Formula & Case & Functional & Remark & Slab KE at t = 250.5 fs [eV] & Slab KE at t = 586.5 fs [eV] \\
\hline
Br-terminated Si(100)-(2×1) (one Br per dimer atom) & one impact of a neutral 25 eV Ne atom, straight down the normal, aimed 0.93 Å off the Br atom sitting 2.1 Å above the top and 0.70 Å off the Si atom at the top, slab at 0 K, depth measured downward from the host's highest atom, negative above & r²SCAN molecular dynamics & one trajectory, not a mean & 4.49 & 3.31 \\